Simulation summary

Compound; System; Functional; Remark; Cation layer 1 effective coordination number (layers numbered from the surface, mean of top and bottom); Cation layer 2 effective coordination number (layers numbered from the surface, mean of top and bottom); Cation layer 3 effective coordination number (layers numbered from the surface, mean of top and bottom)
free-standing (101) slab of tetragonal (P42/nmc) Hf0.5Zr0.5O2 with 5 cation layers; indexed on a 3.6 × 3.6 × 5.2 Å cell, Hf and Zr in alternate planes, bare; r²SCAN+rVV10; not checked against measurements; 6.1; 7.0; 6.9
a free-standing (010) film of 6 cation layers cut from monoclinic (P21/c) HfO2; at -3% biaxial strain, bare; r²SCAN+rVV10; not checked against measurements; 5.2; 6.4; 6.6
free-standing (001) slab of tetragonal (P42/nmc) ZrO2 with 6 cation layers; indexed on a 3.6 × 3.6 × 5.2 Å cell, with 1 × (O replaced by NH) on each face per 26 Å² cell; r²SCAN+rVV10; not checked against measurements; 4.8; 6.0; 6.3